Calculated properties

compound; case; method; remark; result
low-density amorphous InGaZnO4 (5.24 g/cm³); "H atom (neighbours Ga at 1.60 Å (which has 3 O), Zn at 1.93 Å (3 O); nearest O at 2.69 and 2.72 Å) at an O vacancy holding two H (charge +1; as two H on metals; the missing O was bonded to 2 Ga and 2 Zn; nearest metals Ga at 1.8 Å, Zn at 2.1 Å, Ga at 2.7 Å, Zn at 3.0 Å and Zn at 3.6 Å)"; LAK on r²SCAN geometries; "a learned potential made the glass; the structure isn't a minimum in HSE06; this form is never the stable one in HSE06"; s-projected atomic spin population (PAW sphere) 0.002 electrons
SiOCH model surface of methylated a-SiO2 (2.8 Si-CH3/nm², 1.4 OH/nm²); "reaction [CO2]H* + RuO4 → [CO2]ORuO2(OH)* at a full inhibitor layer of HCOOH (bound by HCOOH + OH* → CHO2* + H2O; 1.4 per nm²), less one molecule per cell,, cell footprint 1.45 nm², gas pressure set to 10 Pa"; transition-state theory on r²SCAN+rVV10; "not checked against measurements; one patch of a glass that a learned potential made; the slab may have a lower form; with estimated vibrations"; "Arrhenius activation energy at 250 °C, relative to the adsorbed state 0.79 eV; log10 of the pre-exponential factor for the reaction from the adsorbed state in s⁻¹ at 250 °C 11.9; log10[k(250 °C)/s⁻¹] for the adsorbed precursor state reacting 4.3; lg(k_rev/s⁻¹), T = 250 °C -7.5; log10 of the reaction probability at 250 °C -6.7"
bare Si(100) in the p(2×2) buckled-dimer reconstruction; intact adsorbed acetylacetone (enol), θ = 0.85 nm⁻²; r²SCAN on r²SCAN+rVV10 geometries; at best metastable, as a reacted form is lower; adsorbate-induced vacuum level shift relative to the adsorbate-free surface -0.45 eV
clean Ru(0001); reaction CF3COOH → O2CCF3* + H*, 1.01 nm² supercell; rev-vdW-DF2//r²SCAN+rVV10; r2SCAN+rVV10 missed its lab check on barriers; "surface reaction barrier starting from the adsorbed state 0.51 eV; apparent activation energy relative to the separated reactants -0.56 eV"